Q: What does DFT (PBE) give for the (11-20) surface of In2PSb (space group R3m) (6.6 Å film)?
A: The ionization energy is 4.8 eV.

Task: estimate the DFT (r2SCAN) result for P replacing As in Nb₂CAs MAX phase (1 in every 8 substituted).
Answer: substitution energy -0.5 eV